| crystal | symmetry | functional | remark | piezoelectric strain tensor component d14 [pC/N] | piezoelectric strain tensor component d15 [pC/N] | piezoelectric strain tensor component d31 [pC/N] | piezoelectric strain tensor component d36 [pC/N] |
|---|---|---|---|---|---|---|---|
| Cu₂BeSnSe₄ (copper beryllium tin selenide) | #82 | r²SCAN | signs depend on the cell's orientation | -1.4 | -1.5 | -0.5 | -2.0 |